[rev-vdW-DF2//r2SCAN+rVV10] NH3 adsorbed on hydroxylated α-quartz SiO2(0001) with 9.7 geminal OH groups per nm², associative (non-dissociative) adsorption at 0.70 nm⁻² (remark: the same calculation in r2SCAN+rVV10 missed its lab check): adsorption energy (negative if bound) = -0.58 eV